Simulation summary

Compound; System; Method; Remark; Result
gaseous CuF(OH); name: fluoro(hydroxo)copper; binary-encounter-Bethe (BEB) theory on Hartree-Fock orbitals with an ωB97M-V threshold; "not checked against measurements; Hartree-Fock's electronic state may differ from DFT's"; "maximum total electron ionization cross section σ_max 5.55 Å²; peak position of the electron-impact ionization cross section 115 eV"
pristine Mo(110); "tetrakis(dimethylamido)molybdenum adsorbed on a full inhibitor layer of acetic acid (bound by AcOH → C2H3O* + O* + ½ H2; 3.9 per nm²), less one molecule per cell,, 1.54 nm² cell"; r2SCAN+rVV10; the adsorbed precursor is ionized, so this holds only at about one per cell; "shortest H–Mo distance between the molecule and the surface (H in the molecule, Mo in the surface) 3.10 Å; precursor Mo height above the top non-hydrogen atom of the undisturbed layer 2.3 Å; total Bader charge of the adsorbed molecule 0.52 e"